Simulation summary

According to r2SCAN meta-GGA, an O atom (neighbours Zn at 1.98 Å (which has 4 O), Zn at 2.11 Å (3 O), In at 2.13 Å (6 O), In at 2.16 Å (5 O); 2.82 Å from the defect) at an O vacancy (charge 0; the missing O was bonded to 2 In and 1 Zn; nearest metals Zn at 1.7 Å, In at 1.8 Å, In at 2.3 Å, Ga at 3.2 Å and Ga at 3.2 Å) in amorphous InGaZnO4 (cooled at 270 K/ps) (remark: such values missed their lab check; a learned potential made the glass) has a C_Q(¹⁷O) of 3.11 MHz and an asymmetry η_Q of the quadrupole coupling tensor of 0.71.